First-principles data

crystal; space group; system; method; remark; result
ordered AlP₀.₅As₀.₅; No. 156; +3% (0001) biaxial strain; GGA-PBEsol; -; theoretical lowest direct bandgap 1.320 eV
Ba₂FeNbO₆; No. 123; ordering with P4/mmm symmetry, 67% of pairs unlike; HSE; -; largest local magnetic moment (spin contribution) 4.231 μB
AgTl; P4/mmm; -; r²SCAN; doubtful: it relaxed to a cell whose proportions differ from the given one's by over 8%; "electronic density of states near the Fermi level (within about 0.2 eV) 0.335 states/eV per atom; mean carrier speed at the Fermi energy 12.06 10⁵ m/s; VRH shear modulus G 1.71 GPa; VRH Young's modulus 5.07 GPa; second-order elastic constant C11 50.66 GPa; second-order elastic constant C12 46.70 GPa"
BaPbTi2O6; Fm-3m; -; GGA-PBE; -; theoretical E_gap 1.87 eV